## orthorhombic Zn₃TeS₂ [Fdd2]
HSE results
calculated VBM–CBM gap: 2.59 eV

## monoclinic SmIO₅ [C2/c]
HSE results
static dielectric constant κ: 14.5

## rhombohedral MnMoV₆ [R3̄m]
r²SCAN results
CIELAB a* − b*: -0.8

## tetragonal MnRaPF [P4/nmm]
r²SCAN results
bulk modulus: 54 GPa

## orthorhombic Pt₃Ta [Pmmn]
r²SCAN results
r2SCAN superconducting coherence length in the clean limit: 809 nm
intrinsic London penetration depth calculated with r²SCAN: 63 nm
electron–phonon coupling constant times mean square phonon energy: 87.6 meV²
ω_log (r2SCAN): 12.6 meV

## orthorhombic ordered K₀.₈Na₀.₂TaO₃ [Pmm2]
r2SCANh, of the electrons alone, at long wavelengths results
birefringence: 0.011
RI: 2.128

## hexagonal Zn₆Au₄Sr [P6̄m2]
the bands' velocities (r2SCAN, with PBEsol's spin-orbit correction) results
Drude plasma energy at the r2SCAN level, with any correction for the spin-orbit interaction: 5.25 eV

## Cs2NaInF6 [Fm-3m]
r²SCAN results
bulk modulus: 41 GPa